Computed values

According to HISS, V_O in a-In₂O₃ (180-atom model no. 7, E_F = E_CBM, chemical potential from ½O₂) (remark: a learned potential made the glass; not checked against measurements; the highest saddle's energy is only estimated; corrected for the glass's own relaxation) has an E_f + E_m (lowest formation energy, long-range migration barrier), q = +2 of 3.69 eV. At the rev-vdW-DF2 level, the band of the rock of CH3 bonded to C (mixed with the C-C stretch of CH2 bonded to C and Si; skeletal bend at Si bonded to C and three O; the lower in wavenumber of 2 such; one mode per cell) at the reacting site after the step O-H* + Si(nPr)(OMe)3 → O-Si(nPr)(OMe)2* + MeOH on OH-terminated amorphous SiO₂ (4.1 OH nm⁻²) (cell covering 1.5 square nanometres) (remark: not checked against measurements; one small patch, and a learned potential made the glass; the product may have lower forms) shows an absolute IR intensity A per cell (E-field perpendicular to the surface) of 4.5 km/mol. At the HSE06 on r2SCAN geometries level, an O atom (bonded to 1 In and 2 Zn at 1.89 to 1.98 Å) in amorphous InGaZnO_x (In/Ga/Zn molar ratio 1/2/1) (defect-free quenched configuration #2) (remark: such values missed their lab check; a learned potential made the glass) shows a ¹⁷O NMR quadrupolar coupling parameter C_Q of 5.56 MHz. At the ωB97M-V//ωB97X-D3(BJ) level, gaseous ScS (name: scandium monosulfide) shows a Sc 4s component of the MO hosting the attached electron after geometry relaxation of the anion of 75 %, a Sc 3d component of the MO hosting the attached electron after geometry relaxation of the anion of 9 %, a proportion of the added electron's orbital lying outside the occupied shells of the free atoms at the optimized anion geometry of 12 % and a r_rms of the extra electron's orbital in the relaxed anion of 2.3 Å. According to PBEsol on rescaled r2SCAN geometries, an unsupported nanowire of diameter 0.75 nm with its axis along [110], made of TiN in Fm3̄m (modeled as a periodic Ti₇N₇ cell of 14 atoms) (remark: not checked against measurements) has an energy ΔE above the bulk crystalline phase (T = 0 K) of 0.925 eV per atom and an excess energy normalized by the nominal surface area at 0 K of 2.97 J m-2. According to r²SCAN, an iron interstitial defect (Feᵢ) in alpha-Si₃N₄ in P31c (remark: a lower state may be missing) has a Fe site-projected magnetic moment inside the PAW augmentation sphere, defect charge +2 of 3.59 μB, a Fe site-projected magnetic moment inside the PAW augmentation sphere, defect charge +1 of 2.87 μB, a Fe site-projected magnetic moment inside the PAW augmentation sphere, defect charge 0 of 1.96 μB and a Fe site-projected magnetic moment inside the PAW augmentation sphere, defect charge -3 of 1.25 μB. At the scalar-relativistic ωB97M-V level, the isolated neutral B–Na diatomic system (lowest electronic state found, relative to the separated-atom limit) (remark: not checked against measurements) shows a two-body interaction energy at 0.05 Å separation of 11365.1 eV, a two-body interaction energy at 0.07 Å separation of 7280.7 eV, a two-body interaction energy at 0.1 Å separation of 4361.5 eV, a two-body interaction energy at 0.125 Å separation of 3070.2 eV, a two-body interaction energy at 0.15 Å separation of 2257.7 eV and a two-body interaction energy at 0.2 Å separation of 1343.9 eV. According to HSE06 ΔSCF on r2SCAN+rVV10 geometries, an N atom (bonded to 2 C and Zr, and to Hf of the surface; one of 2 alike) of intact adsorbed Zr(NMe2)4 on HfO₂(1̄11) (monoclinic, hydroxylated, 2.3 terminal OH nm⁻² + 2.3 bridging OH nm⁻²) (adsorbed at a surface density of 0.76 × 10¹⁴ per cm²) (remark: not checked against measurements; at best metastable, as a reacted form is lower) has a core-level shift (CLS) of N 1s relative to N with 2 C and one Zr as bonded neighbours in the isolated Zr(NMe2)4 molecule of -0.04 eV. At the LAK on r2SCAN geometries level, an O atom (bonded to 1 Ga and 3 Zn; 2.57 Å from the defect) at an O vacancy (charge 0; the missing O was bonded to 1 Ga and 2 Zn; nearest metals Ga at 1.6 Å, Zn at 1.7 Å, Zn at 2.4 Å, Zn at 2.8 Å and Zn at 2.8 Å) in amorphous Ga-Zn mixed oxide with a molar Ga-to-Zn ratio of 1:5 (remark: such values missed their lab check; a learned potential made the glass) shows a ¹⁷O NMR quadrupolar coupling parameter C_Q of 2.00 MHz. According to HSE06, a Ga vacancy with added H near the interface of amorphous SiO2 on amorphous InGaZnO4 (model 2) (2.4 Å into the amorphous InGaZnO4 from interface 1) (remark: one site in one model; a metastable level; the glass itself may hold the carrier; the defect moves or rebonds away from this site; includes a wider rearrangement of the stack; its depth differs with its charge; this method missed its lab check) has a thermodynamic charge-state transition energy (0/-1) measured from the valence band top of amorphous InGaZnO₄ of 2.47 eV. At the ωB97M-V//r2SCAN+rVV10 level, the reaction La* + NH3(g) → La(NH3)* at a top La atom (originally bonded to 9 F) on LaF₃ (0001) surface (simulation cell with a 1.33 nm² cross-section parallel to the surface) (remark: not checked against measurements) shows a ligand-uptake reaction energy of -0.93 eV. According to transition-state theory on rev-vdW-DF2//r2SCAN+rVV10, MoCl5 adsorbed on a full inhibitor layer of CF3COOH (bound by CF3COOH → C2OF3* + O* + ½ H2; 3.4 per nm²), less one molecule per cell, on W (110), bare (supercell area 1.48 nm², p_gas = 10 Pa) (remark: not checked against measurements; with estimated vibrations) has a log10 of the equilibrium fractional coverage of the molecular (non-dissociated) precursor state at 400 °C, ignoring its reactions of -0.2. According to r2SCAN ΔSCF on r2SCAN+rVV10 geometries, a Ru atom (bonded to 6 C, and to 3 Ir of the surface) of intact adsorbed RuCp2 on bare (111)-oriented iridium surface (adsorbed at a surface density of 0.98 × 10¹⁴ per cm²) (remark: its lab check passed, but had no case like this; partly dissociated, with a bond stretched by over 18%; its calibration, in a metal, may not carry over; at best metastable, as a reacted form is lower; less sure for a transition metal in a compound) has a Ru 3d5/2 core-electron binding energy (CEBE) from E_F on a scale anchored to one measured line of 279.78 eV. According to PBE0-D3(BJ)//ωB97X-D3(BJ), the gas-phase dissociative ionization e⁻ + TaCl5(NCMe) → TaCl5⁺ + MeCN + 2 e⁻ (NCMe: acetonitrile) (remark: not checked against measurements) has a thermochemical threshold E_th(0 K) of 10.98 eV. At the r2SCAN+rVV10 level, the reaction Si-N + HBr → Si-Br + H-N of one molecule with one Si-N bond in a-SiCN:H (39 at.% H, Si₃₆N₂₂C₂₈H₅₄) (one representative 1.77 Å bond, attacked Si coordinated by 1 N and 3 C, leaving N by 3 Si at 113° and 119° to that bond) (remark: not checked against measurements; the glass is a bond-switching model; the molecule is no longer intact at the start) shows an energy of the unreacted molecule adjacent to the bond vs. the isolated molecule and guest-free glass of -0.50 eV. According to CCSD(T)//ωB97X-D3(BJ), the gas-phase DEA reaction ScHCl₂ + e⁻ → ScHCl⁻ + Cl (remark: not checked against measurements) has a thermochemical threshold E_th(0 K) of 4.21 eV. According to B3LYP-D4/C-PCM, the second intermediate in the aqueous oxidation of the Si-Si bond of Si(SiH3)2F-SiH3 (a cluster model of silicon) by HO2⁻ (3 further explicit waters, etchant at 1 mol/L, multistep oxidation; at this point: with the bond whole) has a Si(central)–Si(leaving) bond length of 2.373 Å. According to RPBE on r2SCAN geometries, interstitial C at the I2 stacking fault on (0001) in Os in P63/mmc (remark: not checked against measurements) has a segregation energy at the lowest-energy site in the fault (negative = bound) of -1.827 eV. According to HISS, a near-interface arsenic vacancy at the Al₂O₃/In₀.₅Ga₀.₅As(001) interface with cation termination (cation-terminated In₀.₅Ga₀.₅As(001)/Al₂O₃, lower face, interface 2, 7.9 Å inside the In₀.₅Ga₀.₅As, 2 Ga + 2 In site coordination) (remark: one site in one model; one charge is only metastable; the defect moves or rebonds away from this site; includes a wider rearrangement of the stack; not converged with the cell's size; the same calculation in HSE06 missed its lab check) has a thermodynamic charge-state transition energy (-2/-3) from the valence band top of In₀.₅Ga₀.₅As of 1.16 eV. According to PBE0-D3(BJ)/SMD//B3LYP-D4, the aqueous-phase Ge–Ge cleavage reaction of GeH(GeH₃)F-GeH₃ (a cluster model for Ge) with F⁻ (3 extra explicit H2O, [etchant] = 1 M, associative pathway) (remark: this method missed its lab check; the change with temperature is unreliable; ωB97M-V's barriers for Ge and SiGe are far above those from measured etch rates) has a log10 of the Eyring rate constant per bond (s⁻¹) at 80 °C and 1 M etchant of -8.0. According to r2SCAN + a Boltzmann size-effect model, L12 ScPd₃ ((110) single crystal, in-plane transport perpendicular to [001], fully diffuse surface scattering (p = 0)) (remark: not checked against measurements; its bulk resistivity comes from a calculation that missed its lab check) has a resistivity of a 5 nm wide square wire at 295 K of 41.8 micro-ohm cm, a resistivity of a 10 nm wide square wire at 295 K of 27.1 micro-ohm cm and a resistivity of a 20 nm wide square wire at 295 K of 19.3 micro-ohm cm. According to PBEsol ΔSCF on r2SCAN+rVV10 geometries, a C atom (in C9H9O3Ru; bonded to 2 H, C and Ru; C-C 1.44 Å, C-Ru 2.20 Å) of the adsorbed product of the step Ru(dmbd)(CO)3 → C9H9O3Ru* + H* (Ru(dmbd)(CO)3 dissociates at a C-H bond of one of the diene's methyls; dmbd = 2,3-dimethylbutadiene) on bare Pt(111) (coverage 0.94 per nm²) (remark: its lab check passed, but had no case like this; the program warned about the relaxation's electronic state; the product may have lower forms) has a C 1s core-electron binding energy (CEBE) from E_F on a scale anchored to one measured line of 283.44 eV. According to HSE06 on r2SCAN+rVV10 geometries, HfO₂:Al,F (antipolar Pbca, Al = 3.12% of cations, F = 1.56% of anions) (cell and ions relaxed to zero stress, single Hf₃₁AlO₆₃F SQS cell) (remark: not checked against measurements) has a highest occupied level relative to that of the polar Pca2_1 phase, aligned at the anions of -0.08 eV and a conduction band edge relative to that of the polar Pca21 phase, with levels aligned at the anions of -0.23 eV. According to r2SCAN+rVV10, a surface Cu atom (bonded to H and 9 Cu; level with the adsorbate-free surface's top heavy atom; one of 3 alike) beside reacted HBr (split into Br (on Cu) and H (on Cu)) on bare Cu(111) (coverage 1.14 per nm²) (remark: other products may be lower) has an interatomic distance between bonded Cu and H atoms of 1.72 Å, a shortest Cu-Cu bond distance of 2.50 Å and a longest Cu–Cu bond length of 2.54 Å. According to CCSD(T)//ωB97X-D3(BJ), the gas-phase dissociative electron attachment e⁻ + AlMe2(nPr) → AlMe(nPr)⁻ + CH3 (remark: not checked against measurements) has a thermochemical threshold E_th(0 K) of 2.48 eV. At the r2SCAN+rVV10 level, the band of the antisymmetric C-H stretch of CH3 bonded to Si (6 modes per cell) at the reacting site after the step O-H* + SiMe3(NMe2) → O-SiMe3* + HNMe2 on 4H-SiC(0001):OH (1 OH per top Si) (cell covering 1.0 square nanometres) (remark: an idealized termination; the product may have lower forms) shows an average length of the stretching bonds of 1.093 Å and an axial component of the bond's Cartesian interatomic force constant of 30.3 eV/Å². According to scalar-relativistic r2SCAN, the isolated neutral Ca–Cr diatomic system (lowest-energy electronic state found) has an energy of the HOMO with the atoms 0.5 Å apart of -4.03 eV, an energy of the HOMO with the atoms 0.6 Å apart of -4.22 eV, an energy of the HOMO with the atoms 0.7 Å apart of -6.85 eV, an energy of the HOMO with the atoms 0.8 Å apart of -6.10 eV, an energy of the HOMO with the atoms 0.9 Å apart of -5.32 eV and an energy of the HOMO with the atoms 1 Å apart of -4.38 eV. At the r²SCAN level, an O atom (bonded to 2 Ga and 1 Zn; 3.30 Å from the defect) at interstitial H (charge -1; as a hydroxyl; nearest metals Ga at 2.4 Å, Ga at 2.4 Å, In at 2.6 Å, In at 2.6 Å and Ga at 3.0 Å) in amorphous InGaZnO_x (In/Ga/Zn molar ratio 1/3/2) (remark: not checked against measurements; a learned potential made the glass; it may ionize in a larger cell; metals trap two of the electrons, and in HSE06 such forms are almost never as stable as charge +1; without the cell's charged background, about 0.2 eV higher per unit of positive charge; with the core hole its sign may differ) shows an O 1s binding energy shift without final-state effects, relative to the O average in the defect-free film of -0.08 eV and an initial-state O 1s core-level binding energy shift relative to the same atom in the defect-free structure of -0.08 eV. According to ωB97M-V/SMD//B3LYP-D4, the aqueous cleavage of the Si-N bond of Si(NH2)2(OH)-N(SiH3)2 (a cluster model of silicon nitride) by HF2⁻ (3 further explicit waters, etchant at 1 mol/L, associative path) (remark: this method missed its lab check) has a reactant complex (RC) electronic energy relative to infinitely separated reactants of -57.7 kJ mol⁻¹, an electronic energy of the first saddle point (Si–F bond formation) measured from the separated reactants of -36.4 kJ mol⁻¹, an electronic energy change from the separated reactants to the first intermediate (adduct) of -95.9 kJ mol⁻¹, an electronic energy change from the isolated reactants to transition state 2 (2 transfers of hydrogen) of -31.6 kJ mol⁻¹, a ΔE_elec of INT2 (adduct) vs. separated reactants of -36.0 kJ mol⁻¹ and an electronic energy of TS3 (H transfer) relative to the separated reactants of -20.9 kJ mol⁻¹. According to ωB97X-D3(BJ), gaseous Zr(SiH3)4⁻ (doublet, anion of: tetrakis(silyl)zirconium) has a Hirshfeld charge q(Zr) of 0.27 e, a Hirshfeld charge on each silyl ligand of -0.32 e, a Hirshfeld atomic spin population of zirconium of 0.79 and a Hirshfeld spin population on each silyl ligand of 0.05. According to HSE06, an oxygen interstitial (Oᵢ) in rutile SnO₂ in P4₂/mnm (lowest formation energy configuration for each q) (remark: not checked against measurements) has a lowest eigenvalue of the elastic dipole tensor in charge state 0 (positive for lattice expansion) of 0.5 eV, an intermediate principal elastic dipole component, charge 0 (sign convention: positive = expansive) of 12.1 eV and a maximum eigenvalue of the elastic dipole tensor P_ij for q = 0 (positive = expansive) of 13.8 eV. According to r2SCAN+rVV10, Sc-Nb co-doped m-ZrO₂ (P21/c), 3.12 cat% Sc and 3.12 cat% Nb (cell and ions relaxed to zero stress, single Zr₃₀ScNbO₆₄ SQS cell) (remark: not checked against measurements) has a ⟨ε_∞⟩ of 4.93.